intermetallic Mg$_4$Pt$_4$ZnIn$_3$ (P-43m) | GGA-PBEsol (remark: doubtful) | ΔH$_{mix}$ relative to MgPtIn (F-43m) and MgPtZn (F-43m) 12.32 meV atom⁻¹